Calculated properties

According to ωB97M-V//r2SCAN+rVV10, the reaction Ru(chd)(CO)3 → Ru(chd)(CO)2* + CO (Ru(chd)(CO)3 = tricarbonyl(1,3-cyclohexadiene)ruthenium) at a full inhibitor layer of acetic acid (bound by AcOH + OH* → C2H3O2* + H2O; 0.7 per nm²) on methylated amorphous SiO2 (a model of SiOCH), with 2.8 Si-CH3 and 1.4 OH per nm² (1.45 nm² cell) (remark: not checked against measurements; one patch of a glass that a learned potential made; the slab may have a lower form) has a reaction energy (from the separated reactants to the adsorbed products) of 0.38 eV and a reaction energy (from the separated reactants to the separated products) of 0.62 eV.
At the RPBE//r2SCAN+rVV10 level, the etch step *In + *PH2 + HF(g) → *In-F + PH3(g) (HF turning PH2 into PH3; once the site has reacted with 1 HF) on InP(100)-(2×2), ending in P dimers with one H each (1.39 nm² cell) (remark: not checked against measurements; the product is barely a minimum) shows a reaction energy (from the separated reactants to the adsorbed products, before desorption) of 0.19 eV.
According to r2SCAN+rVV10, the reaction O-[C5H13O2Si]* + MoO2Cl2 → O-MoOCl2(O[C5H13O2Si])* at a full inhibitor layer of trimethoxy(propyl)silane (bound by Si(nPr)(OMe)3 + H* → SiC5H13O2* + CH4O; 2.0 per nm²), less one molecule per cell, on amorphous TiO2 surface bearing 4.1 OH groups per nm² (1.46 nm² cell) (remark: not checked against measurements; one patch of a glass that a learned potential made; other bonds change too) has a reaction energy (from the separated reactants to the adsorbed products) of -0.70 eV.
At the r2SCAN+rVV10//rev-vdW-DF2 level, the reaction Ru(Cp)* → Ru(cyclo[CCHCHCHCH])* + H* on Ru(0001) precovered with 3.9 N per nm² (1.02 nm² cell) (remark: this method puts whole depositions too far uphill; the layer rearranges into a higher form than its reference, and a lower one may exist; the search may have missed a lower arrangement of the layer) shows a reaction energy (each species adsorbed separately) of 0.68 eV.
At the r2SCAN+rVV10//rev-vdW-DF2 level, the reaction CH3I* → CH3* + I* on Mo(111) (remark: not checked against measurements) shows a reaction energy (each species adsorbed separately) of -2.41 eV.
At the r2SCAN on r2SCAN+rVV10 geometries level, the reaction Si-O + HF → Si-F + H-O of one molecule with one Si-O bond in amorphous Hf2Si2O5N2 (lowest found in a search over such bonds) (remark: the same calculation in r2SCAN+rVV10 missed its lab check on reaction energies; a learned potential made the glass; the search is unsure in glasses with a metal; the attacked bond doesn't fully break) shows a reaction energy (from the free gas and the empty glass, negative if favourable) of -0.83 eV.
According to r2SCAN+rVV10//rev-vdW-DF2, loss of one H atom from adsorbed CH3C(C)CH2 to the surface, forming CH3C(C)CH* and H*, on Si-terminated TaSi2(10-12) (remark: not checked against measurements; the surface itself rearranges) has a reaction energy (each species adsorbed separately) of -0.42 eV.
According to RPBE//rev-vdW-DF2, the elementary step SiBr2N(CH3)2* → SiBrN(CH3)2* + Br* on the Si-terminated (210) surface of TiSi (cell with b < c < a) (remark: not checked against measurements) has a reaction energy (each species adsorbed separately) of -0.12 eV.
At the RPBE//rev-vdW-DF2 level, the dissociation of adsorbed SiHCl3 into adsorbed SiHCl2 and Cl on Rh(111) (remark: not checked against measurements) shows a reaction energy (each species adsorbed separately) of -1.22 eV.
At the r2SCAN+rVV10 level, the etch step H(g) → H (on the site's own Si), with the surface's Ge-Si parted (the first reaction of H• near the Si-Ge dimer bond of (*Ge)2(*GeH)SiH; Ge in place of three of the site's Si neighbours) on Si(100)(2×1)-H, one H atop each dimer atom (1.18 nm² cell) (remark: not checked against measurements) shows a reaction energy (from the separated reactants to the product) of -1.16 eV.
According to RPBE//r2SCAN+rVV10, the etch step HBr(g) → Br (on 1 Ge) + H (on 1 O) (HBr splitting its H-Br bond, starting over Ge and O) on GeO2(110) (rutile, P4_2/mnm, clean surface) (1.07 nm² cell) (remark: not checked against measurements; sensitive to the slab's thickness) has a reaction energy (from the separated reactants to the product) of -0.98 eV.
According to HSE06-D3(BJ)//r2SCAN+rVV10 with a ωB97M-V cluster correction, the etch step H(g) → H (on its neighbour Ge), with the surface's Ge-Ge parted (the first reaction of H• near the Si-Ge back bond of (*Ge)(*Si)SiH2; once the site has reacted with 1 H2) on Si0.5Ge0.5(100) 2×1 with a single H bonded to each dimer atom (at a site where one Ge atom starts bonded to Si at 2.39, Ge at 2.43, Ge at 2.44, Ge at 2.45 Å, 1.22 nm² cell) (remark: not checked against measurements; one random arrangement of the alloy) has a reaction energy (from the separated reactants to the product) of -0.86 eV.
According to HSE06-D3(BJ)//r2SCAN+rVV10, the reaction butanal → C4H8O* (in which the surface's Si-N bond parts) on a-Si3N4 slab terminated by NH2 (4.3 nm⁻²) and NH (4.3 nm⁻²) (1.16 nm² cell) (remark: not checked against measurements; its edge-sharing tetrahedra may be unusually reactive; one patch of a glass that a learned potential made; the slab has a lower form) has a reaction energy (from the separated reactants to the adsorbed products) of -1.66 eV.
According to r2SCAN on r2SCAN+rVV10 geometries, the reaction Zr-O + HCl → Zr-Cl + H-O of one molecule with one Zr-O bond in amorphous-phase ZrO2 (mean over 3 typical bonds) (remark: the same calculation in r2SCAN+rVV10 missed its lab check on reaction energies; a learned potential made the glass; the search is unsure in glasses with a metal; many such bonds gave no path; at some sites the attacked bond doesn't fully break; at some sites it includes a lasting rearrangement of the glass) has a reaction energy (from the free gas and the empty glass, negative if favourable) of 1.45 eV.
At the optB88-vdW//rev-vdW-DF2 level, the reaction Ir(CH2CHCHCH2)(Cp)* + H* → Ir(CH2CHCHCH2)* + CpH* on Ir(211) (remark: this method puts whole depositions too far uphill) shows a reaction energy (each species adsorbed separately) of -1.63 eV.
At the r2SCAN+rVV10//rev-vdW-DF2 level, the dissociation of adsorbed CH3N(C)CH2CH(CH3)O into adsorbed CH3N(C)CH2CH(CH2)O and H on Ni(111) (remark: not checked against measurements) shows a reaction energy (each species adsorbed separately) of 0.63 eV.